{"compound": "gaseous dmap", "system": "name: 1-dimethylamino-2-propoxyl radical", "method": "ωB97X-D3(BJ)", "longest C–N bond distance [Å]": 1.451}
{"compound": "glassy Ga2O3", "system": "O vacancy holding one H (charge 0; as H on metal; the missing O was bonded to 3 Ga; nearest metals Ga at 1.7 Å, Ga at 1.8 Å, Ga at 2.1 Å, Ga at 3.4 Å and Ga at 3.4 Å)", "method": "HSE", "remark": "not checked against measurements; a learned potential made the glass", "energy relative to the average of the states with one more and one fewer electron (positive means this form is never stable) [eV]": 1.05}
{"compound": "shorted PbTiO3-based FeCAP (P4mm phase, (001) orientation) with Pt(001) electrodes", "system": "25 cation planes thick, ending in PbO, fcc Pt strained to fit the film, abrupt single-domain model", "method": "PBEsol with a finer k-mesh on r2SCAN+rVV10 geometries", "remark": "the same calculation in HSE06 missed its lab check", "electron Schottky barrier height with polarization pointing away from the interface [eV]": 1.09, "electron Schottky barrier height with polarization pointing toward the interface [eV]": 0.76, "hole SBH at the interface on the tail side of the polarization vector [eV]": 0.60, "hole Schottky barrier height with polarization pointing toward the interface [eV]": 0.94}
{"compound": "a-SiO2 with 4.1 OH/nm²", "system": "etch step (*O)3Si(OH) + HCl(g) → (*O)2SiCl(OH) + *OH (HCl breaking the Si-O back bond), at a site where one Si atom starts bonded to O at 1.59, O at 1.61, O at 1.64, O at 1.65 Å, 1.45 nm² cell", "method": "HSE06-D3(BJ)//r2SCAN+rVV10", "remark": "not checked against measurements; one patch of a glass that a learned potential made; one site of one small amorphous model; the surface is metastable, as it has a lower form", "E_ads before reaction (negative = bound) [eV]": -0.49, "reaction energy with the separated reactants as the zero of energy [eV]": 0.54, "lowest reaction energy found among the sites, separated reactants to product [eV]": -0.72}
{"compound": "atomic chlorine adsorbed on rhodium (211)", "method": "detailed balance with unit sticking on optB88-vdW//rev-vdW-DF2", "remark": "the same calculation in rev-vdW-DF2 missed its lab check on binding energies", "log10(k_des/s⁻¹) at 200 °C": -26.2, "log10(k_des/s⁻¹) at 300 °C": -19.1, "log10(k_des/s⁻¹) at 400 °C": -14.2}
{"compound": "bare W(110)", "system": "reaction [C2H3O2]* + Mo(C6H6)2 → [C2H3O2]Mo(C6H6)* + C6H6 at a full inhibitor layer of acetic acid (bound by AcOH → C2H3O2* + ½ H2; 7.4 per nm²), less one molecule per cell,, 1.48 nm² cell", "method": "r2SCAN+rVV10", "remark": "not checked against measurements; a lower path may exist; from a constrained structure, not a true saddle; the top may be a constrained point on the way into the layer; the true top may be higher", "activation barrier from the adsorbed state [eV]": 3.06}
{"compound": "reaction Al(CH3CH(CH2)CH3)(EtCp)* → Al(EtCp)* + CH3CH(CH2)CH3* on Al/Ni-terminated NiAl(110)", "method": "rev-vdW-DF2", "remark": "this method puts whole depositions too far uphill", "reaction energy for separately adsorbed reactants and products [eV]": -0.08}
{"compound": "hydroxylated monoclinic HfO2(-111), with 2.3 terminal OH and 2.3 bridging OH per nm²", "system": "Si atom (bonded to O and 3 C) of intact adsorbed SiMe3(OEt), coverage 0.76 per nm²", "method": "PBEsol ΔSCF on r2SCAN+rVV10 geometries", "remark": "not checked against measurements", "core-level Si 2p3/2 binding-energy shift (relative to Si bonded to O and 3 C in gaseous SiMe3(OEt)) [eV]": 0.10}
{"compound": "nickel–zirconium neutral-atom pair in isolation", "system": "lowest electronic state found, positive if the Zr end is positive", "method": "scalar-relativistic r2SCAN", "μ at 0.6 Å separation [D]": 3.74, "μ at 0.7 Å separation [D]": 3.32, "μ at 0.8 Å separation [D]": 3.83, "μ at 0.9 Å separation [D]": 3.92, "μ at 1 Å separation [D]": 3.71, "μ at 1.1 Å separation [D]": 3.50}
{"compound": "hydroxylated (0001) surface of α-Al2O3 with a bridging OH density of 15.3 nm⁻²", "system": "reaction O-SiMe3* + ZnEt2 → O-ZnEt* + SiMe3Et (inhibitor's displacement; following O-H* + SiMe3(NMe2) → O-SiMe3* + HNMe2; the grafted Si is bonded to one O of the surface), 1.37 nm² cell", "method": "HSE06-D3(BJ)//r2SCAN+rVV10", "remark": "not checked against measurements", "E_ads before reaction (negative = bound) [eV]": -0.93, "reaction energy ΔE, separated reactants → separated products [eV]": -0.07, "reaction energy ΔE, separated reactants → separated products, at the most favorable site found [eV]": -0.38, "reaction energy ΔE, separated reactants → adsorbed products (before desorption) [eV]": -0.73, "E_des of the gaseous product [eV]": 0.66}
{"compound": "InAl7N8", "space_group": "#8", "system": "C_i, an ordered alloy, with the pure elements as reservoirs", "method": "HSE", "remark": "a lower state may be missing; not checked against measurements", "formation energy in the -1 charge state with the Fermi level at the valence band maximum [eV]": 9.23, "formation energy in the -2 charge state with the Fermi level at the valence band maximum [eV]": 13.24}
{"compound": "pristine molybdenum (110) surface", "system": "one impact of a neutral 35 eV Ar atom, incident along the normal, on a line that passes 0.87 Å from Mo at the top and 0.84 Å from Mo 2.1 Å below the top, slab at 0 K, at the moment of the greatest force on the projectile", "method": "r2SCAN molecular dynamics", "remark": "one trajectory, not a mean", "force felt by the impacting particle [eV/Å]": 62.8, "distance between the projectile and the nearest Mo atom [Å]": 1.52, "projectile depth below the topmost host atom (negative if above) [Å]": -1.06, "kinetic energy of the projectile [eV]": 11.44}
{"compound": "gaseous GaHCl⁻", "system": "anion of: chlorohydridogallium", "method": "ωB97M-V//ωB97X-D3(BJ)", "spin multiplicity of the lowest electronic state": 1}
{"compound": "chlorine–arsenic neutral-atom pair in isolation", "system": "lowest electronic state found, head-on collision, by centre-of-mass energy", "method": "scalar-relativistic LDA", "remark": "not checked against measurements", "minimum internuclear distance at a collision energy of 1 eV [Å]": 1.621, "minimum internuclear distance at a collision energy of 3 eV [Å]": 1.562, "minimum internuclear distance at a collision energy of 10 eV [Å]": 1.432, "minimum internuclear distance at a collision energy of 30 eV [Å]": 1.246, "minimum internuclear distance at a collision energy of 100 eV [Å]": 0.984, "minimum internuclear distance at a collision energy of 300 eV [Å]": 0.731}
{"compound": "O interstitial defect in a low-density amorphous InGaZnO4 network (4.75 g cm⁻³)", "system": "at a site where it rests at charge 0 as a peroxide ion, with O bonded to Ga at 1.86 Å, and O bonded to Zn at 1.97 Å, In at 2.14 Å", "method": "DD-PBE0", "remark": "a learned potential made the glass; not checked against measurements, and a related check on crystals missed; one site in one model", "(2-/0) transition level below the conduction band [eV]": 1.55, "(2-/0) transition level above the valence band [eV]": 2.55}
{"compound": "ScRuP", "space_group": "#189", "system": "r2SCAN structure", "method": "r2SCAN with spin–orbit coupling", "a-axis ρ₀λ figure of merit in the constant-mean-free-path approximation [×10⁻¹⁶ Ω m²]": 94.9, "ρ₀λ product along c (constant mean free path approximation) [×10⁻¹⁶ Ω m²]": 6.48, "ratio λ/⟨σ⟩ of mean free path to direction-averaged conductivity (constant λ) [×10⁻¹⁶ Ω m²]": 17.1}
{"compound": "gas-phase reaction NH3 + cyclo[CH2SiH2CH2SiH2] → CH3SiH2CH2SiH2NH2", "system": "second reactant: a molecular model of a carbosilane ring of two Si; surface modeled: a low-k organosilicate", "method": "ωB97X-D3(BJ)", "r(H···N) in the product (cleaved bond) [Å]": 4.54, "H–N Mayer bond order in the product (broken bond)": 0.00, "new H–C bond length in the product [Å]": 1.10, "Mayer bond order between the newly bonded H and C atoms in the product": 0.94, "new Si–N bond length in the product [Å]": 1.73, "Mayer bond order between the newly bonded Si and N atoms in the product": 1.13}
{"compound": "pre-reactive complex for the protonolysis reaction SnCl2 + N2H4 → Sn(NH2NH)Cl + HCl in the gas phase", "system": "singlet", "method": "ωB97X-D3(BJ)", "interatomic distance R(Sn-Cl) for the bond cleaved during the reaction [Å]": 2.41, "MBO of the Sn–Cl bond that breaks in the reaction": 0.83, "interatomic distance R(H-N) for the bond cleaved during the reaction [Å]": 1.02, "MBO of the H–N bond that breaks in the reaction": 0.98, "Sn–N distance (bond formed in the reaction) [Å]": 2.35, "MBO of the Sn–N bond that forms in the reaction": 0.40}
{"compound": "the gas-phase reaction Ru(C5Me5)2 → Ru(C5Me5) + C5Me5", "method": "ωB97M(2)//PBE0-D3(BJ)", "remark": "not checked against measurements; far from the other functionals", "BDE at 298 K [kJ mol⁻¹]": 645.6}
{"compound": "CH4 on a Si(100)-(2×1) slab whose dimers each hold one OH and one H, with all OH on the same side of the row", "system": "coverage 0.85 per nm², intact", "method": "CCSD(T)-corrected RPA+rSE//r2SCAN+rVV10", "remark": "not checked against measurements", "electronic adsorption energy ΔE_ads, exothermic negative [eV]": -0.12}
{"compound": "cleavage of the SnOBr–Br bond in gas-phase SnOBr2", "method": "B2GP-PLYP-D3(BJ)//ωB97X-D3(BJ)", "remark": "not checked against measurements", "ΔE_diss(0 K) [eV]": 2.47}
{"compound": "cleavage of the GeH2–H bond in gas-phase GeH3", "method": "ωB97M-V//ωB97X-D3(BJ)", "remark": "not checked against measurements", "ΔE_diss(0 K) [eV]": 2.36}
{"compound": "a free-standing (0001) film of 4 cation layers cut from wurtzite (P63mc) AlN", "system": "2×2 cell, with 1 × (N³⁻ added on the positive face and N³⁻ taken off on the negative face) per 33 Å² cell", "method": "r2SCAN+rVV10", "remark": "not checked against measurements; unsure, as the film's gap is nearly or fully closed in r2SCAN+rVV10; rough", "triplet energy relative to the singlet [eV]": 0.7}
{"compound": "third transition state in the aqueous cleavage of the Si-O bond of SiH2(OSiH3)-OSiH3 (a cluster model of hydrogen silsesquioxane) by HF with H3O⁺", "system": "3 further explicit waters, etchant at 1 mol/L, its parts already together, associative path; at this point: Si-O breaks and 3 H transfers", "method": "ωB97M-V/SMD//B3LYP-D4", "Si-O Wiberg bond order (bond to the leaving group)": 0.51, "IAO net charge q(Si) of the central atom [e]": 1.38, "IAO partial charge of the leaving oxygen atom [e]": -0.97}
{"compound": "elementary step SiF* + H* → HF* + Si* on tetragonal MoSi2(112) with Si termination", "method": "harmonic transition-state theory on r2SCAN+rVV10//rev-vdW-DF2", "remark": "the same calculation in rev-vdW-DF2 missed its lab check on barriers; the surface itself rearranges", "log10 of the site-normalized forward rate constant in s⁻¹ at unit coverages, 200 °C": -11.4, "log10 of the site-normalized forward rate constant in s⁻¹ at unit coverages, 300 °C": -7.1, "log10 of the site-normalized forward rate constant in s⁻¹ at unit coverages, 400 °C": -4.1}
{"compound": "polar Pca2₁ phase of Hf0.5Zr0.5O2 with 3.12 cat.% Be and compensating vacancies on 1.56% of O sites", "system": "stress-free, one quasi-random Zr16Hf15BeO63 cell", "method": "r2SCAN+rVV10", "effective coordination of O atoms": 3.2, "mean bond length at O sites [Å]": 2.105}
{"compound": "the gas-phase protolysis MoO2Br2 + (CH3)3CNH2 → MoO2((CH3)3CNH)Br + HBr", "method": "transition-state theory with Eckart tunneling on r2SCAN-D4//ωB97X-D3(BJ)", "remark": "the same calculation in ωB97M-V missed its lab check on rates", "log10 of the bimolecular rate constant in cm³/(molecule·s) at 100 °C (high-pressure limit)": -19.1, "log10 of the bimolecular rate constant in cm³/(molecule·s) at 200 °C (high-pressure limit)": -18.4, "log10 of the bimolecular rate constant in cm³/(molecule·s) at 300 °C (high-pressure limit)": -17.9, "log10 of the bimolecular rate constant in cm³/(molecule·s) at 400 °C (high-pressure limit)": -17.5}
{"compound": "gaseous MoBr(CO)2", "system": "name: bromodicarbonylmolybdenum", "method": "ωB97X-D3(BJ)", "remark": "a ground state's spin is unsure", "Hirshfeld charge of the molybdenum atom [e]": 0.41, "Hirshfeld charge of the bromine atom [e]": -0.27, "Hirshfeld partial charge on each coordinated CO [e]": -0.07, "Hirshfeld ρ_s(Mo)": 2.54, "Hirshfeld ρ_s(Br)": 0.07, "net spin population on each carbon monoxide ligand by Hirshfeld partitioning": 0.20}
{"compound": "rutile TiO2 codoped with 2 Ta_Ti and 2 N_O per 8 f.u.", "system": "lowest arrangement found, stress-free, space group P1", "method": "r2SCAN+rVV10", "remark": "not checked against measurements", "Ti-site ECoN": 5.8, "largest Ti displacement magnitude u_max from ideal positions [Å]": 0.13, "largest N displacement magnitude u_max from ideal positions [Å]": 0.04, "largest O displacement magnitude u_max from ideal positions [Å]": 0.07}
{"compound": "AlAs", "space_group": "#216", "system": "intrinsic SF on (111), under 2% tensile biaxial strain in the plane", "method": "r²SCAN", "remark": "not checked against measurements", "fault energy per unit area [mJ/m²]": 37.3}
{"compound": "lanthanum-doped TiO2 anatase (2 La in place of titanium and 1 vacant oxygen site in 12 formula units)", "system": "lowest arrangement found, stress-free", "method": "r2SCAN+rVV10", "remark": "this method missed its lab check; the rutile cell is probably only metastable; the rutile cell is partly reconstructed; the rutile cell can't hold a distortion that may lower it; the anatase cell is partly reconstructed; these methods wrongly put other TiO2 phases below rutile", "energy relative to rutile [meV per formula unit]": -51.6}
{"compound": "gas-phase reaction Hf(CH3O)3Cp + SiH(NH2)3 → HfH(CH3O)3 + Si(NH2)3(cyclo[CHCHCHCHCH])", "system": "second reactant: a molecular model of a hydride on nitride; surface modeled: silicon nitride", "method": "ωB97M-V//ωB97X-D3(BJ)", "remark": "not checked against measurements; the saddle lies below the separated products; another of the model's groups binds in the highest saddle, which may lie too low", "activation enthalpy at 298 K relative to the separated reactants on the singlet surface [kJ mol⁻¹]": 97.2}